{"formula": "hexagonal Au1 Si1 Y1", "sg": "P6_3/mmc", "xc": "HSE", "elastic constant C33 [GPa]": 116.5, "elastic constant C44 [GPa]": 51.54, "Poisson's ratio (Hill average)": 0.271, "longitudinal speed of sound in a polycrystal [km/s]": 4.626, "transverse speed of sound in a polycrystal [km/s]": 2.595, "elastic Debye temperature [K]": 313.5}
{"formula": "tetragonal Ag2 Al2 Co1 Cu1 Ti2", "sg": "P-4m2", "case": "on the lattice of Ti2Rh2CoCuAl2", "xc": "HSE", "theoretical band gap [eV]": 0.00}